{"formula": "[Ga(H2PO4)(H2O)5]2+ cation in aqueous media", "case": "octahedral, singlet, ligand bound by 1 phosphoryl O, protonated at phosphoryl O ×2; ligand, in any protonation state: phosphate", "xc": "B3LYP-D4/C-PCM with no outer waters", "bond length from Ga to the ligand's phosphoryl O [Å]": 1.910, "length of the shortest Ga–OH₂ bond [Å]": 1.988, "Ga–H2O bond length (max) [Å]": 2.031}